Calculated properties

compound; symmetry; system; functional; remark; result
substitutional defect Zn_Sn in an unsupported 1T-SnSe2 sheet one monolayer thick; -; -; DFT-HSE06; "one charge is never the lowest in HSE06 (negative U); such values missed their lab check"; "(0/-1) thermodynamic transition level above the valence band edge 1.63 eV; (0/-1) thermodynamic transition level below the conduction band edge -0.10 eV; ε(0/-1) vs. vacuum -4.95 eV"
zinc-blende SiC; -; Cu_{Si} center, charge-state-specific ground-state geometry; DFT-r2SCAN; "the spin is unsure; not checked against measurements"; "(0/-1) thermodynamic transition level above the valence band edge 1.10 eV; pressure coefficient of the energy separation from the VBM up to the (0/-1) level 3 meV/GPa; pressure derivative of the (0/-1) level depth below the conduction-band minimum -6 meV/GPa"
monoclinic HfO2; -; Zr_{Hf}–Va_{O}, O site with Hf coordination number 3 and average bond distance 2.08 Å, supercell moment 1 μB for charge +1, 0 μB for charge 0, metastable atomic arrangement for charge 0; DFT-HSE06; -; "(+1/0) thermodynamic transition level above the valence band edge 4.11 eV; (+1/0) thermodynamic transition level below the conduction band edge 1.61 eV"
pair of adjacent Se vacancies in the same atomic plane of a freestanding 2H-MoSe2 monolayer; -; -; DFT-HSE06; "the defect holds the carrier little better than the perfect sheet does; such values missed their lab check"; "(-1/-2) thermodynamic transition level above the valence band edge 2.20 eV; (-1/-2) thermodynamic transition level below the conduction band edge -0.23 eV; ε(-1/-2) vs. vacuum -3.52 eV"
substitutional defect Zn_Sn in an unsupported 1T-SnS2 sheet one monolayer thick; -; -; r²SCAN+rVV10; such values missed their lab check; "(0/-2) thermodynamic transition level above the valence band edge 1.55 eV; (0/-2) thermodynamic transition level below the conduction band edge 0.40 eV; ε(0/-2) vs. vacuum -5.56 eV"
beta-Si3N4; -; Va_{N}–Va_{Si}, N site with Si coordination number 3 and average bond distance 1.73 Å, supercell moment 1 μB for charge 0, 0 μB for charge -1, metastable atomic arrangement for charge -1; DFT-r2SCAN; this method missed its lab check; "(0/-1) thermodynamic transition level above the valence band edge 1.18 eV; (0/-1) thermodynamic transition level below the conduction band edge 3.81 eV"
Cu_i in a-SiOCN:H (11% H); -; ground-state site in each structural model, averaged over models; PBEsol on r²SCAN geometries; "not checked against measurements; the glass is a bond-switching model; inside a band"; (+2/+1) thermodynamic transition level above the valence band edge -0.69 eV
InGaZnO4; P2/m; Co on Ga's site, with its cations ordered, net spin 4 μB at charge 0 and 3 μB at charge -1; DD-r²SCAN; -; "(0/-1) thermodynamic transition level above the valence band edge 2.55 eV; (0/-1) thermodynamic transition level below the conduction band edge 1.53 eV"
lanthanum interstitial in amorphous Al2SiO5; -; ground-state site in each structural model, averaged over models; HSE06 on r²SCAN geometries; "not checked against measurements; a learned potential made the glass; charge or spin leaves the guest in some cells"; (+1/0) thermodynamic transition level above the valence band edge 4.38 eV
wurtzite AlN; -; B_{Al}–Va_{N}, charge-state-specific ground-state geometry; DFT-r2SCAN; not checked against measurements; "(0/-1) thermodynamic transition level above the valence band edge 4.20 eV; pressure coefficient of the energy separation from the VBM up to the (0/-1) level 34 meV/GPa; pressure derivative of the (0/-1) level depth below the conduction-band minimum 8 meV/GPa"
wurtzite GaN; P63mc; Co_{Ga} center; DFT-HSE06; "less sure for a partly filled d or f shell; the host's gap may be too narrow; this method missed its lab check"; "(0/-1) thermodynamic transition level above the valence band edge 1.47 eV; (0/-1) thermodynamic transition level below the conduction band edge 1.75 eV"
diamond cubic Si; Fd-3m; Pt_{Si}–H_{i}, total magnetic moment 0 μB for q = +1 and 1 μB for q = 0; DFT-HSE06; -; "(+1/0) thermodynamic transition level above the valence band edge 0.33 eV; (+1/0) thermodynamic transition level below the conduction band edge 0.82 eV"
3R-MoS2; R3m; As on Mo's site; DFT-HSE06; "a charge may not be stable; this method missed its lab check"; "(-1/-2) thermodynamic transition level above the valence band edge 1.31 eV; (-1/-2) thermodynamic transition level below the conduction band edge 0.02 eV"
alpha-quartz GeO2; -; Ru_{i} center; DD-RSH-CAM; "a lower state may be missing; less sure for a partly filled d or f shell; an unsure finite-size correction; the carriers may be the host's own; a charge may not be stable; the host's gap may be too wide; this method missed its lab check"; "(+5/+4) thermodynamic transition level above the valence band edge 0.72 eV; (+5/+4) thermodynamic transition level below the conduction band edge 7.95 eV"
ordered Hf0.5Zr0.5O2; P21; Zn_{i} center, ordered alloy; DD-RSH-CAM; "a lower state may be missing; this method missed its lab check"; "(+2/0) thermodynamic transition level above the valence band edge 5.20 eV; (+2/0) thermodynamic transition level below the conduction band edge 1.54 eV"
zinc-blende SiGe; F-43m; interstitial Si, an ordered alloy, in its lowest form at each charge; DD-r²SCAN; not checked against measurements; "(+2/0) thermodynamic transition level above the valence band edge 0.37 eV; pressure coefficient of the energy separation from the VBM up to the (+2/0) level -3 meV/GPa; pressure derivative of the (+2/0) level depth below the conduction-band minimum -14 meV/GPa"